First-principles data

## Si–N bond cleavage in Si(NH2)3-NHSi(NH2)3 (silicon nitride cluster model) via acid hydrolysis with aqueous H3O⁺, associative attack at 1 molar etchant, with 3 more water molecules included explicitly
ωB97M-V/SMD//B3LYP-D4 results
remark: this method missed its lab check
electronic energy of the entrance-channel complex relative to the separated-reactant asymptote: -120.3 kJ mol⁻¹
electronic energy of the first saddle point (Si–O bond formation) measured from the separated reactants: -102.3 kJ mol⁻¹
ΔE_elec of the first intermediate (adduct) vs. separated reactants: -123.2 kJ mol⁻¹
relative electronic energy of TS2 (H transfer, separated reactants as zero): -116.5 kJ mol⁻¹
electronic energy change on forming the second intermediate (an adduct) from the isolated reactants: -152.2 kJ mol⁻¹
third-step (H transfer) transition-state electronic energy relative to the reactants at infinite separation: -124.2 kJ mol⁻¹

## Cl-terminated Si(100)-(2×1) (one Cl per dimer atom), etch step (*O)(*Si)(*SiCl)SiCl + HCl(g) → (*Si)(*SiCl)SiCl2···*OH (HCl adding across the Si-O back bond; O inserted in one of its back bonds), 1.18 nm² slab model
r2SCAN+rVV10 results
Si-Cl distance at the transition state (a bond that the reaction forms): 2.56 Å
O-H distance at the transition state (a bond that the reaction forms): 1.00 Å
scissile Cl–H bond length in the transition structure: 2.14 angstrom